{"compound": "NaAg16Hg6RuSi8O32", "space_group": "C2", "method": "r2SCANh", "remark": "the magnetic order is undecided", "maximum on-site magnetic moment [μ_B]": 1.77, "saturation magnetic polarisation J_s [T]": 0.04}
{"compound": "La4Ni3Ir intermetallic", "space_group": "P-3m1", "method": "r²SCAN", "maximum on-site magnetic moment [μ_B]": 0.42, "saturation magnetic polarisation J_s [T]": 0.00, "unsigned degree of spin polarisation at E_F [%]": 2}
{"compound": "Ca6Zr7Tc(BO3)14", "space_group": "R-3", "method": "r²SCAN", "remark": "the magnetic order is undecided", "maximum on-site magnetic moment [μ_B]": 3.64, "saturation magnetic polarisation J_s [T]": 0.07, "lowest energy among non-FM spin configurations, referenced to FM [meV per magnetic atom]": -1}
{"compound": "Ba6Mg2MnHfMo2O18", "space_group": "Immm", "method": "r2SCAN+U", "maximum on-site magnetic moment [μ_B]": 2.63, "saturation magnetic polarisation J_s [T]": 0.00, "lowest energy among non-FM spin configurations, referenced to FM [meV per magnetic atom]": -3}
{"compound": "Ti3Ni intermetallic", "space_group": "P42/nbc", "method": "r²SCAN", "maximum on-site magnetic moment [μ_B]": 0.40, "saturation magnetic polarisation J_s [T]": 0.00, "unsigned degree of spin polarisation at E_F [%]": 0.00, "lowest energy among non-FM spin configurations, referenced to FM [meV per magnetic atom]": -6}
{"compound": "YMo19O59", "space_group": "P1", "method": "r2SCAN+U", "remark": "the magnetic order is undecided", "maximum on-site magnetic moment [μ_B]": 0.71, "saturation magnetic polarisation J_s [T]": 0.01, "lowest energy among non-FM spin configurations, referenced to FM [meV per magnetic atom]": 0.0}
{"compound": "WCo3Ge4", "space_group": "R3", "method": "r²SCAN", "remark": "the magnetic order is undecided", "maximum on-site magnetic moment [μ_B]": 1.07, "saturation magnetic polarisation J_s [T]": 0.32, "unsigned degree of spin polarisation at E_F [%]": 36, "lowest energy among non-FM spin configurations, referenced to FM [meV per magnetic atom]": 3}
{"compound": "BaCe2Ir5 intermetallic", "space_group": "R-3m", "method": "r²SCAN", "remark": "the magnetic order is undecided", "maximum on-site magnetic moment [μ_B]": 0.36, "saturation magnetic polarisation J_s [T]": 0.04, "unsigned degree of spin polarisation at E_F [%]": 15}
{"compound": "Sm9Fe8Ge12O48", "space_group": "P1", "method": "r2SCAN+U", "remark": "4f moments left out; the magnetic order is undecided", "maximum on-site magnetic moment [μ_B]": 4.00, "saturation magnetic polarisation J_s [T]": 0.00, "lowest energy among non-FM spin configurations, referenced to FM [meV per magnetic atom]": -6}
{"compound": "L10 MnGa", "method": "r²SCAN", "maximum on-site magnetic moment [μ_B]": 3.44, "saturation magnetic polarisation J_s [T]": 0.00, "unsigned degree of spin polarisation at E_F [%]": 0.00, "lowest energy among non-FM spin configurations, referenced to FM [meV per magnetic atom]": -73, "expt.": "MnGa (L1_0, P4/mmm): saturation magnetisation 0.78 T"}
{"compound": "Mn4Co4Ni4GeSi3", "space_group": "P-43m", "method": "r²SCAN", "maximum on-site magnetic moment [μ_B]": 3.59, "saturation magnetic polarisation J_s [T]": 1.49, "unsigned degree of spin polarisation at E_F [%]": 1, "lowest energy among non-FM spin configurations, referenced to FM [meV per magnetic atom]": 70}
{"compound": "UZrC2 (uranium zirconium carbide)", "space_group": "R-3m", "method": "r²SCAN", "maximum on-site magnetic moment [μ_B]": 1.33, "saturation magnetic polarisation J_s [T]": 0.36}
{"compound": "Cs7Fe8Ge15O44(AsO4)", "space_group": "P1", "method": "r2SCAN+U", "maximum on-site magnetic moment [μ_B]": 3.82, "saturation magnetic polarisation J_s [T]": 0.00, "lowest energy among non-FM spin configurations, referenced to FM [meV per magnetic atom]": -4.4}
{"compound": "MgIn3As3Te", "space_group": "C2/m", "method": "r2SCAN+rVV10", "remark": "the magnetic order is undecided", "maximum on-site magnetic moment [μ_B]": 0.16, "saturation magnetic polarisation J_s [T]": 0.01, "unsigned degree of spin polarisation at E_F [%]": 50}
{"compound": "Co8Ir15Zn9 intermetallic", "space_group": "P3m1", "method": "r²SCAN", "maximum on-site magnetic moment [μ_B]": 2.14, "unsigned degree of spin polarisation at E_F [%]": 24, "lowest energy among non-FM spin configurations, referenced to FM [meV per magnetic atom]": 7}
{"compound": "CrZr15O7N17", "space_group": "P1", "method": "r²SCAN", "remark": "the magnetic order is undecided", "maximum on-site magnetic moment [μ_B]": 0.89, "saturation magnetic polarisation J_s [T]": 0.02, "lowest energy among non-FM spin configurations, referenced to FM [meV per magnetic atom]": 0.0}
{"compound": "Nb10O23 (niobium oxide)", "space_group": "P-1", "method": "r²SCAN", "remark": "the magnetic order is undecided", "maximum on-site magnetic moment [μ_B]": 0.11, "saturation magnetic polarisation J_s [T]": 0.02, "unsigned degree of spin polarisation at E_F [%]": 36, "lowest energy among non-FM spin configurations, referenced to FM [meV per magnetic atom]": 2}
{"compound": "LiNi2MnO4 (lithium nickel manganese oxide)", "space_group": "Cmmm", "method": "r2SCAN+U", "maximum on-site magnetic moment [μ_B]": 3.36, "saturation magnetic polarisation J_s [T]": 0.00, "lowest energy among non-FM spin configurations, referenced to FM [meV per magnetic atom]": -92}
{"compound": "La3MnSi5 (lanthanum manganese silicide)", "space_group": "P-62m", "method": "r²SCAN", "maximum on-site magnetic moment [μ_B]": 3.22, "saturation magnetic polarisation J_s [T]": 0.15, "unsigned degree of spin polarisation at E_F [%]": 2, "lowest energy among non-FM spin configurations, referenced to FM [meV per magnetic atom]": 31}
{"compound": "ThCo2 intermetallic", "space_group": "P6/mmm", "method": "r2SCAN+rVV10", "maximum on-site magnetic moment [μ_B]": 1.66, "saturation magnetic polarisation J_s [T]": 0.00, "unsigned degree of spin polarisation at E_F [%]": 0.00, "lowest energy among non-FM spin configurations, referenced to FM [meV per magnetic atom]": -31}
{"compound": "TiTa5Re10N24 (titanium tantalum rhenium nitride)", "space_group": "C2/m", "method": "r²SCAN", "remark": "the magnetic order is undecided", "maximum on-site magnetic moment [μ_B]": 0.17, "saturation magnetic polarisation J_s [T]": 0.00, "unsigned degree of spin polarisation at E_F [%]": 0.00, "lowest energy among non-FM spin configurations, referenced to FM [meV per magnetic atom]": -3}
{"compound": "TiReCo2", "space_group": "Fm-3m", "method": "r²SCAN", "maximum on-site magnetic moment [μ_B]": 1.80, "saturation magnetic polarisation J_s [T]": 0.98, "unsigned degree of spin polarisation at E_F [%]": 25, "lowest energy among non-FM spin configurations, referenced to FM [meV per magnetic atom]": 64}
{"compound": "MnC2H3PO6·2H2O", "space_group": "P21/c", "method": "r2SCAN+U+rVV10", "remark": "the magnetic order is undecided", "maximum on-site magnetic moment [μ_B]": 4.18, "saturation magnetic polarisation J_s [T]": 0.00, "lowest energy among non-FM spin configurations, referenced to FM [meV per magnetic atom]": 0.0}
{"compound": "SrFeO4", "space_group": "I41/a", "method": "r²SCAN", "maximum on-site magnetic moment [μ_B]": 1.27, "saturation magnetic polarisation J_s [T]": 0.00, "lowest energy among non-FM spin configurations, referenced to FM [meV per magnetic atom]": -9.7}